{"formula": "Ir(111) [Fm-3m] with a TiIr3(111) [Pm-3m] overlayer", "xc": "r2SCAN+rVV10", "work of separation [J m-2]": 6.13, "minimum interfacial distance [angstrom]": 2.66, "contact potential difference (CPD) [eV]": -0.511}
{"formula": "Ag(001) in contact with MoN(0001) (δ-MoN structure)", "xc": "r2SCAN+rVV10", "work of separation [J m-2]": 1.82, "work of adhesion (lesser of the work of separation and twice the metal surface energy) [J m-2]": 1.82, "wetting angle θ [deg]": 66.3, "separation between the metal and substrate slabs [angstrom]": 1.66}